monoclinic Pb4At7I in #8 | r2SCAN+rVV10 | average distance from At to its 3 nearest neighbors: 3.311 angstrom | average distance from I to its 3 nearest neighbors: 3.250 angstrom
PbAtI in Cm | r2SCAN+rVV10 | average distance from At to its 3 nearest neighbors: 3.305 angstrom | average distance from I to its 3 nearest neighbors: 3.244 angstrom